DFT results

[r2SCAN] zirconium sulfide (Zr₈S₃) (C2/m, #12): average Bader charge of Zr = 0.62 e, average Bader charge of S = -1.66 e
[r2SCAN] Ca2IrPt3Ge4 (P-4m2): average Bader charge of Ca = 1.45 e, average Bader charge of Ir = -0.77 e, average Bader charge of Pt = -1.16 e, average Bader charge of Ge = 0.34 e
[r2SCAN] Ir-Ga compound IrGa (C2/m, #12): average Bader charge of Ir = -0.78 e, average Bader charge of Ga = 0.78 e
[r2SCAN] Sc-Ti-Ag compound ScTiAg (P4/nmm, #129): average Bader charge of Sc = 1.38 e, average Bader charge of Ti = -0.37 e, average Bader charge of Ag = -1.01 e